DFT results

1. copper dialuminide (CuAl$_2$) in No. 140, point defect Co$_{Al}$: r²SCAN net Bader charge of cobalt -0.55 e, local magnetic moment on Co 1.49 μ_B, relaxation volume -5.9 Å³, nearest Co–Al separation 2.49 angstrom, nearest Co–Cu separation 2.62 angstrom